Li substituting for Ga in GaAl3P4 in P-43m (an ordered alloy, with the pure elements as reservoirs) was studied in HSE06 hybrid DFT (remark: not checked against measurements), where its formation energy with the Fermi level at midgap equals 1.74 eV, its stable charge state q at midgap E_F equals -2 e, its charge-state +4 formation energy (E_F at the VB maximum) equals 2.14 eV, its charge-state 0 formation energy (E_F at the VB maximum) equals 2.76 eV and its charge-state -2 formation energy (E_F at the VB maximum) equals 4.05 eV.
The band of the rock of CH3 bonded to Si (mixed with the antisymmetric Si-C stretch of CH3 bonded to Si; the 2nd highest in wavenumber of 3 such; 2 modes per cell) at the reacting site before the step O-SiMe3* + AlMe2(OiPr) → O-AlMe(OiPr)* + SiMe4 (earlier: SiMe3(NMe2) binds at O-H and loses NMe2 as HNMe2) on α-cristobalite SiO2(101) surface with 4.9 single silanol groups per nm² (1.6 nm² cell) was studied in r2SCAN+rVV10, where its participation of the named motion in the band equals 58 %.
Within ωB97M-V/SMD//B3LYP-D4, the wet-etch step in which aqueous F⁻ breaks the Si-O bond of the SiO2 cluster model Si(OSiH3)(OH)2-OSiH3 (1 further explicit water, etchant at 1 mol/L, associative path) (remark: this method missed its lab check; with so few waters the separated reactants lie too high, so the etchant seems too reactive) is found to have a free energy of the pre-reaction complex with respect to the isolated reactants at 25 °C of -16.9 kJ/mol, an activation free energy from the separated reactants to the first transition state (Si–F bond formation) at 25 °C of 2.2 kJ/mol, a Gibbs free energy of the intermediate (adduct) relative to the separated reactants at 25 °C of -16.9 kJ/mol, a free energy of the second transition state (Si–O bond breaking) relative to the isolated reactants at 25 °C of 28.8 kJ/mol and a ΔG_PC relative to isolated reactants (T = 25 °C) of 2.3 kJ/mol.
Within HSE06 on r2SCAN geometries, an O atom (bonded to 1 In and 3 Zn; 2.78 Å from the defect) at interstitial H (charge -1; as a hydroxyl; nearest metals Zn at 2.3 Å, Zn at 2.4 Å, Ga at 2.7 Å, Zn at 2.9 Å and Ga at 3.0 Å) in amorphous In-Ga-Zn-O (In:Ga:Zn = 2:1:3) (remark: such values missed their lab check; a learned potential made the glass; it may ionize in a larger cell; metals trap two of the electrons, and in HSE06 such forms are almost never as stable as charge +1) is found to have a ¹⁷O C_Q of 2.64 MHz.
one F atom replacing one O atom in amorphous In-Ga-Zn oxide (In:Ga:Zn atomic ratio 5:1:6) (at an O site originally bonded to Ga at 1.84 Å, In at 2.06 Å, In at 2.16 Å) was studied in HSE06 (relaxed in HSE06) (remark: a learned potential made the glass; not checked against measurements; one site in one model; one of its charges may have a lower form; includes a lasting rearrangement of the glass), where its transition level (+1/−1) below E_c equals -0.90 eV.
Within RPBE-D3//r2SCAN+rVV10, PH3 adsorbed on an amorphous Si3N4 surface carrying 4.3 F and 4.3 NH per nm² (coverage 0.86 per nm², intact) (remark: not checked against measurements; one small patch, and a learned potential made the glass; the surface is metastable, as it has a lower form) is found to have an electronic adsorption energy ΔE_ads, exothermic negative of -0.34 eV.
Within r2SCAN meta-GGA, CdTe in F-43m (in compression along [100], other stresses relaxed) is found to have a Cd-Te bond length (most elongated or least shortened bond) under a compressive strain of 0% of 2.838 Å, a Cd-Te bond length (most elongated or least shortened bond) under a compressive strain of 0.8% of 2.836 Å, a Cd-Te bond length (most elongated or least shortened bond) under a compressive strain of 2% of 2.834 Å, a Cd-Te bond length (most elongated or least shortened bond) under a compressive strain of 4% of 2.832 Å, a Cd-Te bond length (most elongated or least shortened bond) under a compressive strain of 6% of 2.831 Å and a Cd-Te bond length (most elongated or least shortened bond) under a compressive strain of 8% of 2.830 Å.
P on C's site next to interstitial C in 4H-SiC in P63mc (on the quasi-cubic site of C, net spin 1 μB at charge +2 and 0 μB at charge +1, in a metastable form at charge +1) was studied in HISS (remark: the pair isn't bound at some charges; other motions may carry the capture; such barriers missed their lab check, and real ones can be far lower), where its Marcus barrier for electron capture in charge state +2 equals 1.26 eV.
Ru substituting for Al at the Σ5 (310)[001] symmetric tilt grain boundary in θ-CuAl2 (2.2 solute atoms per nm²) was studied in r2SCAN + Landauer transport (remark: this method missed its lab check on pure metals' clean boundaries; may include another fault beside the boundary; may not be converged), where its solute-induced increase in specific grain boundary resistance equals 0.35 fΩ m², its area-specific resistance equals 0.852 fΩ m², its mean probability of electron backscattering at the interface equals 44.1 % and its conductance per area from the Landauer formula equals 0.5169 ×10¹⁵ S/m².
A gain peak (mostly the O-H stretch of OH bonded to Hf and In) in the infrared difference spectrum (after less before, reacting groups only, field normal to the surface, 20 cm-1 line width) of the step O-HfCl3* + H2O → O-HfCl2(OH)* + HCl (earlier: HfCl4 binds at O-H and loses Cl as HCl) on a-InGaZnO4 (6.9 OH/nm²) (1.2 nm² cell) was studied in r2SCAN+rVV10 (remark: not checked against measurements; one small patch, and a learned potential made the glass; other bonds also changed, which the equation doesn't show; the product may have lower forms), where its increase in I_IR per cell, reported as one line of the same peak amplitude equals 32 km/mol.
Within PBEsol + spin-orbit coupling + Landauer transport, Zn solute at the Ir Σ5(310)[001] STGB (fcc) (substituting for Ir, 4.28 solute atoms per nm²) (remark: the same calculation in r2SCAN missed its lab check on pure metals' clean boundaries; the solute changed the boundary's structure; may not be converged) is found to have a solute-induced increase in specific grain boundary resistance of -0.055 fΩ m², an area-specific resistance of 0.771 fΩ m², a mean probability of electron backscattering at the interface of 60.0 % and a conductance per area from the Landauer formula of 0.7790 ×10¹⁵ S/m².
An O atom (bonded to 2 Si at 1.60 to 1.63 Å with an angle of 154°; 4.2 Å from the defect's centre; 0.3 Å into the amorphous SiO2 from the interface) at a Si vacancy with added 3 H (charge -1; 3.3 Å into the Si from the interface) in a stack of Si(001) with an overlayer of SiO2 (model 3) was studied in HSE06 hybrid DFT (remark: one small model of the interface), where its ground-state IAO charge of O equals -0.91 e.